Calculated properties

| formula | space group | system | theory | B0 [GPa] | experimental value |
|---|---|---|---|---|---|
| full-Heusler AlFe2Nb | Fm-3m | - | DFT (PBEsol) | 229 | - |
| hexagonal CGeLi2 | P6_3/mmc | - | DFT (PBEsol) | 50 | - |
| orthorhombic Pd2Ta | Immm | - | DFT (PBEsol) | 234 | - |
| HfNbN | P4/nmm | - | DFT (PBEsol) | 224 | - |
| orthorhombic titanium trialuminide (TiAl3) | Fmmm | - | PET-OMAD-S (machine-learned potential) | 100 | TiAl3 (tI8, I4/mmm): bulk modulus = 105.6 GPa (polycrystal, average of single-crystal constants) |
| Mo2CSi | P-6m2 | - | SevenNet-l3i5 (machine-learned potential) | 194 | - |
| cubic GePtZr | F-43m | -1% biaxial strain in the (111) plane | DFT (PBEsol) | 168 | - |
| antifluorite Rb2Te | Fm-3m | - | DFT (PBEsol) | 13 | - |
| D022 vanadium trialuminide | I4/mmm | - | DFT (PBEsol) | 128 | - |
| trigonal C3Hf2Ti | P-3m1 | - | DFT (PBEsol) | 251 | - |
| hcp titanium | - | at 10 GPa | DFT (PBEsol) | 153 | Ti (hexagonal, P63/mmc) at ambient pressure: bulk modulus = 105 GPa |
| tetragonal C2NbTi | P4/mmm | - | DFT (PBEsol) | 296 | - |
| alpha-ditantalum carbide | P-3m1 | - | DFT (PBEsol) | 273 | - |
| zinc-blende cadmium monosulfide | F-43m | - | DFT (PBE) | 54 | CdS (P63mc): bulk modulus = 61.5 GPa |
| defect chalcopyrite cadmium aluminum selenide | I-4 | - | DFT-LDA | 41 | bulk modulus = 52.1 GPa (tetragonal, chalcopyrite type, 80 K, Birch-Murnaghan fit) |
| cubic Al2LiPt | Fm-3m | - | DFT (PBEsol) | 134 | - |